Computed values

- (100)-oriented Ti5In2Sn surface (space group I4/mmm), 6.2 Å film: HISS vacuum work function 4.32 eV
- Zr3InC (space group C2/m), neutral missing zirconium atom (VZr) (14-fold site), 30-atom cell: PBEsol mean density of states in a window of roughly ±0.4 eV centred on EF 0.629 states/eV per atom
- TaSeTe (space group P3m1), sheet, 2 layers: rVV10 (remark: doubtful) vacuum work function 4.85 eV
- AgMnSnSe4 (space group Imma): r2SCAN mean density of states in a window of roughly ±0.4 eV centred on EF 0.307 states/eV per atom, spin polarization P close to the Fermi level 28.67 %, largest local magnetic moment (spin contribution) 3.595 μ_B
- TiMnO4 (space group P21/c), neutral O vacancy (next to 2 Mn and 1 Ti), 36-atom cell: PBEsol total magnetization of the cell 0.000 μ_B, largest local magnetic moment (spin contribution) 2.842 μ_B
- TaMo3S7Te (space group P3m1), neutral missing molybdenum atom (VMo) (site 3 of 3), 36-atom cell: rVV10 (remark: doubtful: the average over energy may be far from the value at the Fermi level itself, and can even change the other way) mean density of states in a window of roughly ±0.4 eV centred on EF 0.423 states/eV per atom
- Ba2GaSnAs (space group P2_1/m): HSE06 calculated smallest valence-to-conduction band gap at the same k-point 0.599 eV
- Na3CoO2 (space group P4_2/mnm), magnesium-on-sodium substitution (MgNa) (11-fold site), 1 in 24: HSE06 calculated largest gap near EF 1.393 eV, calculated E_LUMO − E_HOMO 0.688 eV, total magnetization of the cell 17 μ_B, largest local magnetic moment (spin contribution) 1.982 μ_B
- FrCsMn2Br6 (space group P-6m2): HSE06 (remark: not the ground state) magnetization M 1.00 μB per atom
- hexagonal hafnium diboride, neutral missing boron atom (VB), 24-atom cell, Hf-rich: r2SCAN ΔEf 2.13 eV
- VMnCo2 (space group Fm-3m): r2SCAN volume 11.9 Å3/atom
- Ta3S4 (space group P63/m), Se substituting for S (6-fold site), 1 in 16: HSE06 mean density of states in a window of roughly ±0.4 eV centred on EF 0.297 states/eV per atom